Calculated properties

Q: What does TASK on r²SCAN+rVV10 geometries give for substitutionally doped 2H-MoTe$_{2}$ (P63/mmc, F on Te, site fraction 6.25%, N_F = 1.6×10²¹ cm⁻³) (bulk layered crystal, periodic neutral dopants, undoped r2SCAN+rVV10 lattice, site symmetry 3m, no SOC) (remark: not checked against measurements; another form is close in energy, and other methods may prefer it)?
A: The E$_{c}$(K) − E$_{CBM}$ in the undoped host is 0.027 eV and the depth of the valence valley at K below the valence band edge in the undoped host is 0.040 eV.